Simulation summary

- RhY<sub>3</sub>Mg<sub>3</sub>Si<sub>2</sub> (P-62m): PET-OMat-S (machine-learned potential) (remark: without LO-TO splitting) maximum zone-center phonon frequency (no LO-TO splitting) 297 cm-1
- Nb<sub>3</sub>Ta<sub>2</sub> (Fmmm): r²SCAN electronic density of states near the Fermi level (within about 0.2 eV) 1.381 states/eV per atom
- ZrSrSi<sub>2</sub>O<sub>7</sub> (C2), +2% biaxial strain in the (001) plane: r²SCAN minimum optical phonon frequency ω<sub>min</sub> at the Γ point (imaginary modes negative) 47.40 cm-1, average high-frequency dielectric constant 3.191, directionally averaged long-wavelength refractive index 1.786
- Nb7Mo (I4/mmm): PBEsol (remark: without LO-TO splitting) maximum zone-center phonon frequency (no LO-TO splitting) 233 cm-1
- CdMgO<sub>2</sub> (R3m), +3.6% biaxial strain in the (0001) plane: PBEsol (remark: doubtful: two programs disagree under PBEsol) lattice thermal conductivity κ<sub>L</sub> along c at 300 K 13.01 W m-1 K-1
- W<sub>2</sub>PtCoP<sub>4</sub> (P-3m1): PBEsol mean atomic volume 14 Å³/atom
- CdPb<sub>4</sub>S<sub>3</sub>Se<sub>2</sub> (R3m): MS-B86bl (remark: doubtful) conduction-band effective mass 0.17 m0
- BaN<sub>2</sub> (barium pernitride) (C2/c): HSE06 E<sub>form</sub> -0.4 eV atom⁻¹; vs experimental value: formation enthalpy -41 kcal/mol, or -0.593 eV/atom (298 K)
- Sc<sub>3</sub>S<sub>4</sub> (I4/mmm): PET-MAD-S 1.6 (machine-learned potential) mean atomic volume 20 Å³/atom
- Ruddlesden-Popper Sr2TiO4 (I4/mmm), +1.5% biaxial strain in the (110) plane, other dimensions held: r²SCAN E<sub>strain</sub> 5.639 meV/atom, mean in-plane normal stress in the tension-positive convention 4.582 GPa
- K<sub>2</sub>GeBr<sub>4</sub> (C2/m), +1% biaxial strain in the (001) plane, other dimensions held: B3PW91 calculated direct gap E<sub>g</sub>,dir 3.771 eV
- Ni5Al3 (Cmmm): r²SCAN mean atomic volume 11 Å³/atom